Calculated properties

crystal & space group & method & result \\
\hline
ZrMgN$_{2}$ & I4$_{1}$/amd & r2SCAN meta-GGA & K/G 1.39; longitudinal sound velocity 8.63 km/s; v$_{t}$ 5.23 km/s; mean acoustic wave velocity 5.78 km/s; θ$_{Debye}$ 764 K; minimum lattice contribution to the thermal conductivity 2.1 W/(m·K) \\
In$_{2}$Ba$_{5}$P$_{6}$ & Pbam & r2SCAN+rVV10 & B$_{0}$ 45 GPa \\